Simulation summary

[r2SCAN+rVV10] NdTmH2Br4 in P-6m2 (remark: 4f levels left out): energy above hull (E_hull) = 16 meV/atom, mass per unit volume = 5.84 g/cm^3
[r2SCAN] LaScP in P4/nmm: lanthanum site moment = 0.24 Bohr magnetons, scandium site moment = 0.19 Bohr magnetons
[r2SCAN] Tm2CoGe2 in C2/m: incompressibility = 100 GPa
[r2SCAN shifted to the HSE06 gap] AgAl(SeO4)2 in C2/m: long-wavelength limit of the optical refractive index n∞ = 1.76, electronic dielectric constant = 3.11, optical constant n at 589 nm = 1.79, birefringence Δn at long wavelengths = 0.053, birefringence at 589 nm = 0.056, Abbe number (νd) = 47